DFT results

DFT (PBEsol) gives Cd5Se2Te3 (I-4m2) (at 4 GPa) a volume of 29.7 Å³ per atom.

PET-OMAD-S (machine-learned potential) gives AuAg3In (R3m) (-1.5% biaxial strain in the (0001) plane) an energy relative to the unstrained cell of 4.072 meV/atom and a mean in-plane stress, positive in tension of -2.456 GPa.